Calculated properties

Ru2W (space group I4/mmm) by r²SCAN => density of states within about 0.2 eV of the Fermi level 1.176 states/eV per atom, mean Fermi velocity 4.351 10⁵ m/s, Drude plasma energy (mean over directions) 7.429 eV, Drude plasma energy (in the basal plane) 7.924 eV, Drude plasma energy (along c) 6.325 eV, resistivity times mean free path, ρλ (mean over directions) 5.037 10⁻¹⁶ Ω m²
fluorite-type LuH2 (space group Fm-3m), at 8 GPa by r²SCAN => density of states within about 0.2 eV of the Fermi level 0.172 states/eV per atom, mean Fermi velocity 7.874 10⁵ m/s, Drude plasma energy (mean over directions) 5.456 eV, resistivity times mean free path, ρλ (mean over directions) 13.28 10⁻¹⁶ Ω m²
α-tin (space group Fd-3m) by PBE => density of states within about 0.2 eV of the Fermi level 0.072 states/eV per atom
In2AlAs3 (space group P-3m1) by WC+SOC => density of states within about 0.2 eV of the Fermi level 0.497 states/eV per atom
AuGa2 (space group Fm-3m) by PBE => density of states within about 0.2 eV of the Fermi level 0.328 states/eV per atom, mean Fermi velocity 11.15 10⁵ m/s
hexagonal silver(I) oxide (space group P-3m1), cell parameters taken from Ag2F by PBEsol => density of states within about 0.2 eV of the Fermi level 0.866 states/eV per atom, mean Fermi velocity 2.407 10⁵ m/s, Drude plasma energy (mean over directions) 3.640 eV, Drude plasma energy (in the basal plane) 3.632 eV, Drude plasma energy (along c) 3.655 eV, resistivity times mean free path, ρλ (mean over directions) 11.33 10⁻¹⁶ Ω m²
AlAsNV (space group P3m1) by PW91 => density of states within about 0.2 eV of the Fermi level 0.553 states/eV per atom, mean Fermi velocity 3.007 10⁵ m/s, spin polarisation near the Fermi level 46.52 %, largest spin moment on one atom 1.817 μB
φ-AgIn2 by PBEsol => density of states within about 0.2 eV of the Fermi level 0.390 states/eV per atom, Drude plasma energy (mean over directions) 8.143 eV, Drude plasma energy (in the basal plane) 8.332 eV, Drude plasma energy (along c) 7.754 eV, resistivity times mean free path, ρλ (mean over directions) 9.351 10⁻¹⁶ Ω m², resistivity times mean free path, ρλ (in the basal plane) 9.011 10⁻¹⁶ Ω m²
WC-type tantalum nitride by rev-vdW-DF2 => density of states within about 0.2 eV of the Fermi level 0.035 states/eV per atom
B20 PtAl (space group P213), at 7.5 GPa by PBEsol => density of states within about 0.2 eV of the Fermi level 0.192 states/eV per atom, shear modulus (Hill average) 91.78 GPa, Young's modulus (Hill average) 244.0 GPa, elastic constant C11 371.8 GPa, elastic constant C12 171.9 GPa, elastic constant C44 86.70 GPa
rock-salt YS (space group Fm-3m), at 1.5 GPa by r²SCAN => density of states within about 0.2 eV of the Fermi level 0.431 states/eV per atom, mean Fermi velocity 9.161 10⁵ m/s
MoNRu (space group P4/nmm) by PBEsol => density of states within about 0.2 eV of the Fermi level 0.675 states/eV per atom, Drude plasma energy (mean over directions) 5.897 eV, Drude plasma energy (in the basal plane) 6.623 eV, Drude plasma energy (along c) 4.074 eV, resistivity times mean free path, ρλ (mean over directions) 6.873 10⁻¹⁶ Ω m², resistivity times mean free path, ρλ (in the basal plane) 5.545 10⁻¹⁶ Ω m²
tin monosulfide (space group P4_2/mmc), cell parameters taken from PtS by PBEsol => density of states within about 0.2 eV of the Fermi level 0.517 states/eV per atom
IrO2 (space group P42/mnm), -2.25% biaxial strain in the (100) plane, other dimensions held by LDA => density of states within about 0.2 eV of the Fermi level 0.439 states/eV per atom
rock-salt lanthanum monosulfide, under 1 GPa pressure by r²SCAN => density of states within about 0.2 eV of the Fermi level 0.542 states/eV per atom, mean Fermi velocity 7.365 10⁵ m/s, Drude plasma energy (mean over directions) 5.887 eV, resistivity times mean free path, ρλ (mean over directions) 11.19 10⁻¹⁶ Ω m²
AgPt (space group P4/mmm), cell parameters taken from PtZn by PBE => density of states within about 0.2 eV of the Fermi level 0.825 states/eV per atom, mean Fermi velocity 4.539 10⁵ m/s